DFT results

1. Nb2CoIr3 (R-3m): r2SCAN meta-GGA (remark: doubtful) mean atomic volume 15.2 Å³ per atom
2. Sr4GeSe5 (I4): r2SCAN meta-GGA minimum optical phonon frequency ω_min at the Γ point (imaginary modes negative) -25.12 cm⁻¹
3. TaWIr10 (C2/m): r2SCAN-L density of electronic states g(E) within roughly 0.4 eV on either side of the Fermi level 0.656 states/eV per atom
4. GaSbO4 (F-43m): GGA-PBEsol (remark: doubtful) hole effective mass mh* harmonically averaged over directions 2.535 mₑ
5. Cs2ThSnS4 (P2/m): GGA-PBEsol arithmetic mean of the Voigt and Reuss shear moduli 21.21 GPa, VRH Young's modulus 54.08 GPa, Poisson's ratio νH in the Hill approximation 0.275, longitudinal sound speed in the polycrystalline material 3.669 km/s, transverse sound velocity vt of the polycrystalline aggregate 2.045 km/s
6. HfYB4 (Pmmm): SevenNet-l3i5 (machine-learned potential) (remark: without LO-TO splitting) ω_max(Γ) 822 cm⁻¹
7. SnSi3 (Pmmn), -2.25% equibiaxial strain in (010): HSE06 hybrid DFT lattice parameter a 3.940 Å, b lattice parameter 8.180 Å, c-axis length 5.606 Å, volumetric mass density 3.731 g cm⁻³, average nearest-neighbor distance 2.384 Å, shortest bond length from Sn to its first coordination sphere 2.525 Å
8. MgCdZn2 (Cmmm): DFT-LDA density of electronic states g(E) within roughly 0.2 eV on either side of the Fermi level 0.338 states/eV per atom
9. Au2AgCu (Cmmm): GGA-PBEsol Poisson's ratio νH in the Hill approximation 0.385, longitudinal sound speed in the polycrystalline material 3.737 km/s, transverse sound velocity vt of the polycrystalline aggregate 1.616 km/s, elastic-constant Debye temperature TD 217.5 K
10. MgSO4 (I-4): GGA-PBEsol calculated energy band gap 5.67 eV
11. Na2YBiTe2Se2 (P2/m): GGA-PBEsol hole effective mass mh* harmonically averaged over directions 0.574 mₑ, arithmetic mean of the Voigt and Reuss shear moduli 20.30 GPa, VRH Young's modulus 50.76 GPa, highest Γ-point phonon frequency of the simulation cell 189.5 cm⁻¹, energy of mixing ΔE_mix (reference states: Na2YBiSe4 and Na2YBiTe4, both in space group P2/m) 16.48 meV/atom, Poisson's ratio νH in the Hill approximation 0.250
12. Sb2CrO2Te3 (I4/mmm): HSE06 hybrid DFT E_f -0.44 eV atom⁻¹